Formula; Space group; Theory; Volume [Å³/atom]
In₂SnO₅; Cmcm; r²SCANh; 14.0
LiAlS2; Pna21; r2SCAN meta-GGA; 19.8